rev-vdW-DF2 predicts that calcium at the lanthanum position in GaIr₄La₂Si₃ (No. 21) (1 in 6) has a density of states N(E) averaged over approximately E_F ± 0.4 eV of 0.510 states/eV per atom.
HSE03 gives a neutral germanium interstitial in ordered La₄Ge₂.₅Sn₀.₅ (No. 82) (28-atom cell) a density of states N(E) averaged over approximately E_F ± 0.4 eV of 0.400 states/eV per atom.
r²SCAN predicts that chlorine at the phosphorus position in Cu₂CaP₂ (No. 139) (1 in 18) has a density of states N(E) averaged over approximately E_F ± 0.4 eV of 0.262 states/eV per atom.
r²SCAN predicts that a neutral aluminum antisite on the cobalt site in Al₄Co (No. 139) (25-atom cell) has a density of states N(E) averaged over approximately E_F ± 0.4 eV of 0.356 states/eV per atom.
r²SCAN gives AlGa₂Ca (No. 62) a density of states N(E) averaged over approximately E_F ± 0.4 eV of 0.289 states/eV per atom.
LDA gives chromium at the germanium position in Hf₂Ge (No. 140) (1 in 8) a density of states N(E) averaged over approximately E_F ± 0.4 eV of 0.763 states/eV per atom, a total spin moment m_s of the cell of 0.012 μB and a maximum local spin moment of 0.004 μB.
OFR2 predicts that nitrogen at the oxygen position in AlLa₃O (No. 221) (1 in 8) has a density of states N(E) averaged over approximately E_F ± 0.4 eV of 0.637 states/eV per atom.
PBEsol predicts that FeSb₂Se₄ (No. 2) (remark: not the ground state) has a density of states N(E) averaged over approximately E_F ± 0.4 eV of 0.684 states/eV per atom, a spin polarization near the Fermi level of -46.28 % and a maximum local spin moment of 3.128 μB.